Calculated properties

| crystal | case | method | remark | ¹¹⁵In quadrupolar coupling constant C_Q [MHz] |
|---|---|---|---|---|
| a-InGaZnO4 obtained at a quenching rate of 3 K ps⁻¹ | In atom (bonded to 6 O; 3.96 Å from the defect) at an O vacancy (charge +2; the missing O was bonded to 3 In; nearest metals In at 2.3 Å, In at 2.6 Å, In at 2.7 Å, Ga at 2.8 Å and Ga at 3.1 Å) | HSE06 on r2SCAN geometries | such values missed their lab check, which had only other elements; a learned potential made the glass | 302 |